Mg2Rh5CuSi2 (space group P4/mbm) | r2SCAN meta-GGA | interband contribution to ε_2 at 3 eV 11 | interband contribution to ε_2 at 5 eV 6.8
MnMo₂Ta₃ (space group Cmmm) | r2SCAN meta-GGA | unscreened Drude plasma energy 6.21 eV | minimum principal-axis bare plasma energy ħω_p,min 6.00 eV | lowest plasmon energy ħω_pl 15.33 eV | solar-weighted absorptance of an optically thick sample 37 % | VLT (10 nm film) 19 % | spectral width of the hyperbolic regime 0.00 eV